[PBE] cubic ScTi3N4 in Pm-3m, no. 221 (remark: doubtful): energy relative to the composition-weighted average of ScN and TiN in their Fm-3m forms = 23.98 meV per atom